Ca-substituted wurtzite ZnO (25% cation-site substitution), (0001) film at +3% biaxial strain, one quasi-random Zn36Ca12O48 cell
functional: PBEsol
remark: not checked against measurements
kt2 (electromechanical coupling): 24.5 %

(Mg, Hf)-codoped w-GaN with Mg on 16.7% and Hf on 16.7% of cation sites, (0001) film at 0% biaxial strain, one quasi-random Ga32Mg8Hf8N48 cell
functional: r2SCAN
remark: not checked against measurements
kt2 (electromechanical coupling): 8.0 %

Fe-substituted wurtzite AlN (25% cation-site substitution), stress-free, one quasi-random Al36Fe12N48 cell
functional: HSE06
remark: the same calculation in r2SCAN+rVV10 missed its lab check; an electronic state is unsure
kt2 (electromechanical coupling): 5.7 %

(In, Gd)-codoped w-AlN with In on 8.33% and Gd on 8.33% of cation sites, stress-free, one quasi-random Al40In4Gd4N48 cell
functional: r²SCAN+rVV10
remark: this method missed its lab check
kt2 (electromechanical coupling): 6.7 %